Computed values

## monoclinic Cs$_{2}$PbCu$_{2}$Cl$_{6}$ [C2/m]
r2SCAN+rVV10 results
ΔE$_{f}$: -1.48 eV per atom

## triclinic C$_{13}$H$_{16}$N$_{4}$O$_{3}$ [P$\bar{1}$]
r2SCAN+rVV10 results
ΔE$_{f}$: -0.20 eV per atom

## hexagonal In$_{6}$GaBi$_{4}$ [P$\bar{6}$m2]
r2SCAN+rVV10 results
ΔE$_{f}$: 0.11 eV per atom

## Co(AsF3)2(AsF6)2 [P21/c]
r2SCAN+U+rVV10 results
ΔE$_{f}$: -2.29 eV per atom